Computed values

- AlN, magnesium-hydrogen pair (Mg_Al–H_i), net magnetization 1 μB (q = +1), 0 μB (q = 0): r²SCAN (remark: one charge would lose its carrier to a band; such values missed their lab check) effective phonon frequency ħΩ for charge state +1 in the +1/0 configuration coordinate diagram 42 meV, E(q = 0, R_eq of q = +1) − E(q = 0, R_eq of q = 0) 0.36 eV, Huang–Rhys S of the final charge state 0 after a vertical transition at the geometry of charge state +1 4.3, effective phonon frequency ħΩ for charge state 0 in the +1/0 configuration coordinate diagram 63 meV, emission bandwidth at 0 K for electron capture by a center of charge +1 0.46 eV
- beta-Si3N4 in P63/m, aluminum-silicon pair (Al_Si–Si_N), 3-fold Si-coordinated N site, mean distance 1.73 Å, total magnetic moment 1 μB for q = +3 and 0 μB for q = +2, metastable configuration for q = +3: r²SCAN (remark: it has rearranged away from the named sites; one charge is never the lowest (negative U); one charge would lose its carrier to a band; such values missed their lab check) effective phonon frequency ħΩ for charge state +3 in the +3/+2 configuration coordinate diagram 49 meV, E(q = +2, R_eq of q = +3) − E(q = +2, R_eq of q = +2) 0.87 eV, Huang–Rhys S of the final charge state +2 after a vertical transition at the geometry of charge state +3 14, effective phonon frequency ħΩ for charge state +2 in the +3/+2 configuration coordinate diagram 55 meV, emission bandwidth at 0 K for electron capture by a center of charge +3 0.60 eV
- hexagonal La2O3 in P-3m1, nitrogen-for-oxygen substitution (N_O), total spin moment of 0 μB in the +7 charge state and 1 μB in the +6 charge state, with a metastable structure in the +7 charge state: r²SCAN (remark: it has rearranged away from the named sites; one charge is never the lowest (negative U); an unsure charge correction; one charge would lose its carrier to a band; such values missed their lab check) effective phonon frequency ħΩ for charge state +7 in the +7/+6 configuration coordinate diagram 28 meV, E(q = +6, R_eq of q = +7) − E(q = +6, R_eq of q = +6) 1.40 eV, Huang–Rhys S of the final charge state +6 after a vertical transition at the geometry of charge state +7 37, effective phonon frequency ħΩ for charge state +6 in the +7/+6 configuration coordinate diagram 34 meV, emission bandwidth at 0 K for electron capture by a center of charge +7 0.51 eV
- zinc-blende ZnS, nitrogen-for-sulfur substitution (N_S), net magnetization 0 μB (q = +1), 1 μB (q = 0): DD-r2SCAN (remark: it has rearranged away from the named sites; one vibration describes it poorly; such values missed their lab check) effective phonon frequency ħΩ for charge state +1 in the +1/0 configuration coordinate diagram 44 meV, Huang–Rhys S of the final charge state 0 after a vertical transition at the geometry of charge state +1 120, effective phonon frequency ħΩ for charge state 0 in the +1/0 configuration coordinate diagram 30 meV, emission bandwidth at 0 K for electron capture by a center of charge +1 0.23 eV
- GaN, fluorine-hydrogen pair (F_i–H_i), total spin moment of 1 μB in the +1 charge state and 0 μB in the 0 charge state, with a metastable structure in the 0 charge state: HSE (remark: the same atoms are lower as another defect; such values missed their lab check) effective phonon frequency ħΩ for charge state +1 in the +1/0 configuration coordinate diagram 37 meV, E(q = 0, R_eq of q = +1) − E(q = 0, R_eq of q = 0) 2.14 eV, Huang–Rhys S of the final charge state 0 after a vertical transition at the geometry of charge state +1 43, effective phonon frequency ħΩ for charge state 0 in the +1/0 configuration coordinate diagram 49 meV, emission bandwidth at 0 K for electron capture by a center of charge +1 0.38 eV
- anatase (TiO2), nickel-for-titanium substitution (Ni_Ti), net magnetization 2 μB (q = +2), 1 μB (q = +1): r²SCAN (remark: the same atoms are lower as another defect; one charge would lose its carrier to a band; such values missed their lab check) effective phonon frequency ħΩ for charge state +2 in the +2/+1 configuration coordinate diagram 32 meV, E(q = +1, R_eq of q = +2) − E(q = +1, R_eq of q = +1) 0.86 eV, Huang–Rhys S of the final charge state +1 after a vertical transition at the geometry of charge state +2 17, effective phonon frequency ħΩ for charge state +1 in the +2/+1 configuration coordinate diagram 43 meV, emission bandwidth at 0 K for electron capture by a center of charge +2 0.43 eV
- baddeleyite (ZrO2), iridium-for-zirconium substitution (Ir_Zr), net magnetization 4 μB (q = +3), 3 μB (q = +2): r²SCAN (remark: the spin is unsure; one charge would lose its carrier to a band; such values missed their lab check) effective phonon frequency ħΩ for charge state +3 in the +3/+2 configuration coordinate diagram 29 meV, E(q = +2, R_eq of q = +3) − E(q = +2, R_eq of q = +2) 0.95 eV, Huang–Rhys S of the final charge state +2 after a vertical transition at the geometry of charge state +3 22, effective phonon frequency ħΩ for charge state +2 in the +3/+2 configuration coordinate diagram 36 meV, emission bandwidth at 0 K for electron capture by a center of charge +3 0.52 eV
- ZnGaInO4 in P2/m, fluorine-fluorine pair (F_O–F_i), ordered cation arrangement, at the O site with 2 Ga and 2 Zn nearest neighbours, mean distance 1.99 Å, net magnetization 2 μB in charge state +2 and 1 μB in charge state +1, metastable structure in charge state +1: DD-r2SCAN (remark: such values missed their lab check) effective phonon frequency ħΩ for charge state +2 in the +2/+1 configuration coordinate diagram 29 meV, E(q = +1, R_eq of q = +2) − E(q = +1, R_eq of q = +1) 1.33 eV, Huang–Rhys S of the final charge state +1 after a vertical transition at the geometry of charge state +2 40, effective phonon frequency ħΩ for charge state +1 in the +2/+1 configuration coordinate diagram 29 meV, emission bandwidth at 0 K for electron capture by a center of charge +2 0.51 eV
- monoclinic HfO2, calcium-fluorine pair (Ca_Hf–F_i), total spin moment of 1 μB in the -2 charge state and 0 μB in the -3 charge state, with a metastable structure in the -2 charge state: HSE (remark: one charge is never the lowest (negative U); such values missed their lab check) effective phonon frequency ħΩ for charge state -2 in the -2/-3 configuration coordinate diagram 30 meV, E(q = -3, R_eq of q = -2) − E(q = -3, R_eq of q = -3) 1.75 eV, Huang–Rhys S of the final charge state -3 after a vertical transition at the geometry of charge state -2 49, effective phonon frequency ħΩ for charge state -3 in the -2/-3 configuration coordinate diagram 32 meV, emission bandwidth at 0 K for electron capture by a center of charge -2 0.64 eV
- β-Ga2O3 in C2/m, Mg on Ga's site next to a vacancy of Ga, on the Ga site with 4 O neighbours at a mean 1.84 Å and the Ga site with 6 O neighbours at a mean 2.00 Å, net spin 1 μB at charge +1 and 2 μB at charge 0, in a metastable form at charge +1 and 0: r²SCAN (remark: the same atoms are lower as another defect; may be a broken-symmetry spin state; one charge is never the lowest (negative U); the pair isn't bound at some charges; such values missed their lab check) effective phonon frequency ħΩ for charge state +1 in the +1/0 configuration coordinate diagram 28 meV, E(q = 0, R_eq of q = +1) − E(q = 0, R_eq of q = 0) 0.88 eV, Huang–Rhys S of the final charge state 0 after a vertical transition at the geometry of charge state +1 22, effective phonon frequency ħΩ for charge state 0 in the +1/0 configuration coordinate diagram 31 meV, emission bandwidth at 0 K for electron capture by a center of charge +1 0.48 eV
- ZrHfO4 in Pc, oxygen interstitial (O_i), total spin moment of 0 μB in the +2 charge state and 1 μB in the +1 charge state, with a metastable structure in the +1 charge state: DD-r2SCAN (remark: one charge is never the lowest (negative U); such values missed their lab check) effective phonon frequency ħΩ for charge state +2 in the +2/+1 configuration coordinate diagram 71 meV, E(q = +1, R_eq of q = +2) − E(q = +1, R_eq of q = +1) 3.88 eV, Huang–Rhys S of the final charge state +1 after a vertical transition at the geometry of charge state +2 110, effective phonon frequency ħΩ for charge state +1 in the +2/+1 configuration coordinate diagram 35 meV
- ZnO, selenium-for-oxygen substitution (Se_O), net magnetization 1 μB (q = +1), 0 μB (q = 0): HSE (remark: such values missed their lab check) effective phonon frequency ħΩ for charge state +1 in the +1/0 configuration coordinate diagram 22 meV, E(q = 0, R_eq of q = +1) − E(q = 0, R_eq of q = 0) 0.61 eV, Huang–Rhys S of the final charge state 0 after a vertical transition at the geometry of charge state +1 18, effective phonon frequency ħΩ for charge state 0 in the +1/0 configuration coordinate diagram 27 meV, emission bandwidth at 0 K for electron capture by a center of charge +1 0.38 eV